Simulation summary

[HSE06] MoNb2O8 (P1): magnetic moment per atom = 0.00 μB per atom
[r²SCAN] Pb2O3 (P21/c): magnetic moment per atom = 0.00 μB per atom
[rev-vdW-DF2] AuLaSb2 (P4/nmm): magnetic moment per atom = 0.00 μB per atom
[r²SCAN] InSn3Te4 (P4/mmm): magnetic moment per atom = 0.00 μB per atom
[r²SCAN] Zr6C3O2 (C2/m): magnetic moment per atom = 0.00 μB per atom
[r²SCAN] V5Se2S6 (C2/m): magnetic moment per atom = 0.69 μB per atom
[PBEsol] rock-salt ScS (Fm-3m): magnetic moment per atom = 0.00 μB per atom
[r²SCAN] rock-salt CaTe: magnetic moment per atom = 0.00 μB per atom